Calculations on an O vacancy near the interface of SiO2 on Si0.75Ge0.25(001) strained to Si (0.2 Å into the Si0.75Ge0.25 from interface 2, at a site bonded to 2 Si) with HSE06 hybrid DFT (remark: one site in one model; one charge is only metastable; a charge may be bound only by the small cell; this method missed its lab check) yield a position of the vertical +1 → 0 level above the top of the valence band of Si₀.₇₅Ge₀.₂₅ of -0.22 eV, a lattice relaxation energy following the vertical +1 → 0 transition of 0.79 eV and an offset ΔQ of the potential energy minima in the configuration coordinate diagram, +1/0 of 4.4 amu^½ Å.